Computed values

## sodium aluminum telluride (NaAlTe₂) (#115)
HSE12s results
calculated direct band gap: 2.011 eV

## lithium beryllium arsenide (LiBeAs) (#129), biaxially strained by +1.5% in the (100) plane
GGA-PBEsol results
calculated direct band gap: 1.158 eV

## cadmium platinum fluoride (CdPtF₆) (#148)
HSE results
calculated direct band gap: 4.350 eV

## gold aluminum sulfide (AuAlS₂) (#15), biaxially strained by +1.5% in the (001) plane, cell otherwise fixed
DD-r²SCANH results
calculated direct band gap: 2.352 eV

## Li2BaCaBi2 (P-3m1)
vdW-DF3-opt2 results
calculated direct band gap: 0.606 eV

## Al₃BN₂P₂ (#115), biaxially strained by +1.6% in the (001) plane
HSE results
calculated direct band gap: 1.359 eV
strain energy Es: 4.760 meV atom⁻¹
average in-plane stress (tensile positive): 3.653 GPa

## scandium indium selenide (ScInSe₃) (#11)
r²SCAN results
calculated direct band gap: 1.592 eV

## scandium yttrium aluminum nitride (ScY₂AlN₄) (#82)
DFT-LDA results
calculated direct band gap: 2.108 eV

## cubic spinel Ge₂SiN₄
HSE results
calculated direct band gap: 3.048 eV

## thallium niobium selenide (Tl₃NbSe₄) (#217)
TPSSh results
calculated direct band gap: 2.630 eV

## Al6P5As (P-4m2), -0.8% uniaxial strain along [001]
r²SCAN results
calculated direct band gap: 1.805 eV

## Ga₃Al₂P₂Sb₃ (#160), biaxially strained by +1% in the (0001) plane
r²SCAN results
calculated direct band gap: 0.578 eV